DFT results

Formula & Symmetry & Theory & Result \\
\hline
Y$_3$C$_5$ & P4/mmm & G0W0@r2SCAN & τ$_e$ at 2 eV (G₀W₀) 4.3 fs; G₀W₀ IMFP for 2 eV electrons 1.8 nm; G₀W₀ IMFP for 5 eV electrons 0.6 nm; quasihole lifetime at 2 eV from one-shot GW 4.1 fs; G0W0 hole inelastic mean free path at 2 eV 1.1 nm \\
CuZn$_2$GaTe$_4$ & I$\bar{4}$2m & a thermal average over PBEsol's bands (fitted to HSE06's, with spin-orbit coupling) & HSE06 conductivity effective mass of electrons 0.127 mₑ \\